Ca2Pt4AgSi3 (P-4m2) / r²SCAN / unscreened Drude plasma frequency ħω_p: 4.74 eV / unscreened plasma energy (minimum over polarisation directions): 3.95 eV / first (lowest) plasmon energy: 14.32 eV / plasmonic quality factor −ε1/ε2 at 633 nm: 0.57 / solar absorptance αs (opaque): 37 % / daylight transmittance of a 10 nm film: 36 %
MoRh2Al8 (Immm) / r²SCAN / unscreened Drude plasma frequency ħω_p: 2.91 eV / unscreened plasma energy (minimum over polarisation directions): 1.54 eV / first (lowest) plasmon energy: 18.45 eV / solar absorptance αs (opaque): 53 % / daylight transmittance of a 10 nm film: 27 % / width of the hyperbolic region: 0.18 eV
Mo5N6 (P6_3/mcm) / r²SCAN / unscreened Drude plasma frequency ħω_p: 1.60 eV / unscreened plasma energy (minimum over polarisation directions): 1.51 eV / first (lowest) plasmon energy: 13.82 eV / solar absorptance αs (opaque): 52 % / daylight transmittance of a 10 nm film: 27 % / width of the hyperbolic region: 0.00 eV
Y4Rh3Ir (P4/mmm) / r²SCAN / unscreened Drude plasma frequency ħω_p: 4.16 eV / plasmonic quality factor −ε1/ε2 at 633 nm: 0.68 / solar absorptance αs (opaque): 39 % / daylight transmittance of a 10 nm film: 47 % / avg. Im ε_inter for λ from 800 to 2500 nm: 39
Y3Ni3Zn8 (Immm) / r²SCAN / unscreened Drude plasma frequency ħω_p: 3.79 eV / unscreened plasma energy (minimum over polarisation directions): 2.97 eV / first (lowest) plasmon energy: 13.56 eV / plasmonic quality factor −ε1/ε2 at 633 nm: 0.59 / solar absorptance αs (opaque): 33 % / daylight transmittance of a 10 nm film: 28 %
MnRu4Al3 (Pmmm) / r²SCAN / unscreened Drude plasma frequency ħω_p: 4.85 eV / unscreened plasma energy (minimum over polarisation directions): 3.82 eV / first (lowest) plasmon energy: 20.11 eV / plasmonic quality factor −ε1/ε2 at 633 nm: 0.17 / solar absorptance αs (opaque): 40 % / daylight transmittance of a 10 nm film: 33 %
MgGa (P4/mmm) / r²SCAN / unscreened Drude plasma frequency ħω_p: 9.91 eV / unscreened plasma energy (minimum over polarisation directions): 9.37 eV / first (lowest) plasmon energy: 13.24 eV / plasmonic quality factor −ε1/ε2 at 633 nm: 0.76 / solar absorptance αs (opaque): 17 % / daylight transmittance of a 10 nm film: 20 %
RhAu2Zn4 (I4/mmm) / r²SCAN / unscreened Drude plasma frequency ħω_p: 7.12 eV / unscreened plasma energy (minimum over polarisation directions): 6.81 eV / first (lowest) plasmon energy: 12.23 eV / plasmonic quality factor −ε1/ε2 at 633 nm: 1.9 / solar absorptance αs (opaque): 22 % / daylight transmittance of a 10 nm film: 44 %
BaNi2Ge2 (C2/m) / r²SCAN / unscreened Drude plasma frequency ħω_p: 3.19 eV / unscreened plasma energy (minimum over polarisation directions): 2.96 eV / first (lowest) plasmon energy: 12.17 eV / plasmonic quality factor −ε1/ε2 at 633 nm: 0.22 / solar absorptance αs (opaque): 50 % / daylight transmittance of a 10 nm film: 38 %
ordered Zr0.5Ti0.5CuGe2 (P4mm) / r²SCAN / unscreened Drude plasma frequency ħω_p: 4.10 eV / unscreened plasma energy (minimum over polarisation directions): 3.33 eV / first (lowest) plasmon energy: 17.66 eV / solar absorptance αs (opaque): 42 % / daylight transmittance of a 10 nm film: 19 % / width of the hyperbolic region: 0.00 eV
CaMoB4 (P6/mmm) / r²SCAN / unscreened Drude plasma frequency ħω_p: 4.64 eV / unscreened plasma energy (minimum over polarisation directions): 2.59 eV / first (lowest) plasmon energy: 6.00 eV / solar absorptance αs (opaque): 45 % / daylight transmittance of a 10 nm film: 34 % / width of the hyperbolic region: 0.00 eV
In12Sn6Bi (R-3m) / r²SCAN / unscreened Drude plasma frequency ħω_p: 4.33 eV / unscreened plasma energy (minimum over polarisation directions): 4.22 eV / first (lowest) plasmon energy: 11.83 eV / plasmonic quality factor −ε1/ε2 at 633 nm: 1.3 / solar absorptance αs (opaque): 18 % / daylight transmittance of a 10 nm film: 14 %
Sr2Pd3In (R-3m) / r²SCAN / unscreened Drude plasma frequency ħω_p: 3.98 eV / unscreened plasma energy (minimum over polarisation directions): 3.69 eV / first (lowest) plasmon energy: 7.92 eV / plasmonic quality factor −ε1/ε2 at 633 nm: 0.69 / solar absorptance αs (opaque): 39 % / daylight transmittance of a 10 nm film: 39 %
La2Ir2AsPO2 (P4mm) / r²SCAN / unscreened Drude plasma frequency ħω_p: 3.18 eV / unscreened plasma energy (minimum over polarisation directions): 0.67 eV / first (lowest) plasmon energy: 4.35 eV / width Δ(ħω) of the transparency band above the plasmon: 0.00 eV / solar absorptance αs (opaque): 64 % / daylight transmittance of a 10 nm film: 46 %
YCuIn (Pmma) / r²SCAN / unscreened Drude plasma frequency ħω_p: 3.47 eV / unscreened plasma energy (minimum over polarisation directions): 2.05 eV / first (lowest) plasmon energy: 12.87 eV / plasmonic quality factor −ε1/ε2 at 633 nm: 0.18 / solar absorptance αs (opaque): 41 % / daylight transmittance of a 10 nm film: 27 %
Sr3Ag2Al7 (R-3m) / r²SCAN / unscreened Drude plasma frequency ħω_p: 4.52 eV / unscreened plasma energy (minimum over polarisation directions): 3.67 eV / first (lowest) plasmon energy: 11.94 eV / plasmonic quality factor −ε1/ε2 at 633 nm: 0.37 / solar absorptance αs (opaque): 36 % / daylight transmittance of a 10 nm film: 23 %
Ti3Mo (Fm-3m) / r²SCAN / unscreened Drude plasma frequency ħω_p: 6.01 eV / first (lowest) plasmon energy: 9.80 eV / plasmonic quality factor −ε1/ε2 at 633 nm: 0.03 / solar absorptance αs (opaque): 40 % / daylight transmittance of a 10 nm film: 24 % / avg. Im ε_inter for λ from 800 to 2500 nm: 23
CaScZrPt2 (I-4m2) / r²SCAN / unscreened Drude plasma frequency ħω_p: 3.10 eV / unscreened plasma energy (minimum over polarisation directions): 3.00 eV / first (lowest) plasmon energy: 12.11 eV / solar absorptance αs (opaque): 51 % / daylight transmittance of a 10 nm film: 32 % / width of the hyperbolic region: 0.00 eV
CaLa2Sn9 (P4/mmm) / r²SCAN / unscreened Drude plasma frequency ħω_p: 6.19 eV / first (lowest) plasmon energy: 13.39 eV / plasmonic quality factor −ε1/ε2 at 633 nm: 1.1 / solar absorptance αs (opaque): 23 % / daylight transmittance of a 10 nm film: 20 % / width of the hyperbolic region: 0.00 eV
Y3Zn9Ga2 (Immm) / r²SCAN / unscreened Drude plasma frequency ħω_p: 4.22 eV / unscreened plasma energy (minimum over polarisation directions): 3.53 eV / first (lowest) plasmon energy: 13.68 eV / plasmonic quality factor −ε1/ε2 at 633 nm: 0.31 / solar absorptance αs (opaque): 36 % / daylight transmittance of a 10 nm film: 23 %
Pt2Au2Zn3 (C2/m) / r²SCAN / unscreened Drude plasma frequency ħω_p: 6.76 eV / unscreened plasma energy (minimum over polarisation directions): 6.13 eV / plasmonic quality factor −ε1/ε2 at 633 nm: 0.42 / solar absorptance αs (opaque): 32 % / daylight transmittance of a 10 nm film: 28 % / width of the hyperbolic region: 0.00 eV
ScFe2Al10 (Cmcm) / r²SCAN / unscreened Drude plasma frequency ħω_p: 2.05 eV / unscreened plasma energy (minimum over polarisation directions): 1.71 eV / first (lowest) plasmon energy: 17.02 eV / solar absorptance αs (opaque): 41 % / daylight transmittance of a 10 nm film: 14 % / width of the hyperbolic region: 0.00 eV
LaYZn2Ga2 (P3m1) / r²SCAN / unscreened Drude plasma frequency ħω_p: 2.16 eV / unscreened plasma energy (minimum over polarisation directions): 1.12 eV / first (lowest) plasmon energy: 13.12 eV / plasmonic quality factor −ε1/ε2 at 633 nm: 0.21 / solar absorptance αs (opaque): 44 % / daylight transmittance of a 10 nm film: 27 %
La4Ni2Ga5 (P2/m) / r²SCAN / unscreened Drude plasma frequency ħω_p: 2.40 eV / unscreened plasma energy (minimum over polarisation directions): 2.22 eV / first (lowest) plasmon energy: 12.53 eV / plasmonic quality factor −ε1/ε2 at 633 nm: 0.06 / solar absorptance αs (opaque): 41 % / daylight transmittance of a 10 nm film: 22 %
TaNiRhPt (I-4m2) / r²SCAN / unscreened Drude plasma frequency ħω_p: 4.56 eV / unscreened plasma energy (minimum over polarisation directions): 4.33 eV / first (lowest) plasmon energy: 21.96 eV / solar absorptance αs (opaque): 43 % / daylight transmittance of a 10 nm film: 16 % / width of the hyperbolic region: 0.00 eV
Ca2ScAu2 (P4/mbm) / r²SCAN / unscreened Drude plasma frequency ħω_p: 2.70 eV / unscreened plasma energy (minimum over polarisation directions): 2.48 eV / first (lowest) plasmon energy: 3.98 eV / width Δ(ħω) of the transparency band above the plasmon: 0.00 eV / plasmonic quality factor −ε1/ε2 at 633 nm: 0.61 / solar absorptance αs (opaque): 36 %
Zr3CTe (Cmcm) / r²SCAN / unscreened Drude plasma frequency ħω_p: 2.56 eV / unscreened plasma energy (minimum over polarisation directions): 2.00 eV / first (lowest) plasmon energy: 18.08 eV / plasmonic quality factor −ε1/ε2 at 633 nm: 0.07 / solar absorptance αs (opaque): 45 % / daylight transmittance of a 10 nm film: 31 %
PrCuCd (P-62m) / r²SCAN / unscreened Drude plasma frequency ħω_p: 3.66 eV / unscreened plasma energy (minimum over polarisation directions): 3.20 eV / first (lowest) plasmon energy: 11.62 eV / plasmonic quality factor −ε1/ε2 at 633 nm: 0.08 / solar absorptance αs (opaque): 39 % / daylight transmittance of a 10 nm film: 25 %
Y8Ga3Se4S (R-3m) / r²SCAN / unscreened Drude plasma frequency ħω_p: 2.17 eV / unscreened plasma energy (minimum over polarisation directions): 2.02 eV / first (lowest) plasmon energy: 15.73 eV / solar absorptance αs (opaque): 56 % / daylight transmittance of a 10 nm film: 46 % / width of the hyperbolic region: 0.00 eV
La2RhGa (P21/m) / r²SCAN / unscreened Drude plasma frequency ħω_p: 3.00 eV / unscreened plasma energy (minimum over polarisation directions): 2.69 eV / first (lowest) plasmon energy: 11.64 eV / plasmonic quality factor −ε1/ε2 at 633 nm: 0.24 / solar absorptance αs (opaque): 40 % / daylight transmittance of a 10 nm film: 31 %
Zr4N5 (C2/m) / r²SCAN / unscreened Drude plasma frequency ħω_p: 2.76 eV / unscreened plasma energy (minimum over polarisation directions): 1.75 eV / first (lowest) plasmon energy: 14.90 eV / solar absorptance αs (opaque): 65 % / daylight transmittance of a 10 nm film: 83 % / width of the hyperbolic region: 0.33 eV
K4IrH6 (Im-3m) / r²SCAN / unscreened Drude plasma frequency ħω_p: 2.07 eV / first (lowest) plasmon energy: 1.44 eV / interband absorption edge: 0.31 eV / width Δ(ħω) of the transparency band above the plasmon: 2.56 eV / solar absorptance αs (opaque): 79 % / daylight transmittance of a 10 nm film: 97 %